First-principles data

1. Pb2CdSnTe4 in R3m, (11-20) surface, 4.5 Å film: HSE06 computed electronic band gap 1.6 eV
2. Cs4Ca2Cl4IBr3 in Amm2: r2SCAN mean atomic volume 39 Å³/atom
3. Mg2ZnBN3 in P63/mmc, hexagonal: MACE-MPA-0 (machine-learned potential) bulk modulus K 99 GPa
4. silver copper fluoride (AgCuF6) in R-3, rhombohedral: PBEsol Voigt–Reuss–Hill shear modulus 22.84 GPa, Hill Young's modulus E_H 52.51 GPa, C11 49.90 GPa, C12 -6.58 GPa, C13 24.22 GPa, C33 72.16 GPa